Simulation summary

Formula, Symmetry, Theory, Result
CdNi2F6, P42/mnm, r2SCAN+U, net magnetization 0.0 μB per atom
ScNbGa, P4/nmm, r²SCAN, gallium 4p occupation number per atom 2.6; normalized first moment of the occupied Ga 4p projected density of states about EF -1.91 eV
LaYMg2Au4, R-3m, r²SCAN, principal component of the electric field gradient at the lanthanum site -4.91 ×10²¹ V/m²; asymmetry parameter η of the La EFG tensor 0.00; magnitude of e²qQ/h at the La site 24.5 MHz; La NQR frequency ν_NQR (highest line) 5.24 MHz; principal component of the electric field gradient at the yttrium site -2.41 ×10²¹ V/m²; asymmetry parameter η of the Y EFG tensor 0.00
K2IrCl4F2, I4/mmm, r²SCAN, ΔEf -1.7 eV atom⁻¹